First-principles data

Compound, Space group, Functional, C_abs/V of a small sphere in water (400–700 nm) [μm²/μm³], C_abs/V of a small sphere in water (700–1350 nm) [μm²/μm³]
Ag4Au3Sn2 intermetallic, C2/m, r2SCAN, 18, 2.2
Pd7InP2Te2, I4/mmm, r2SCAN, 17, 2.9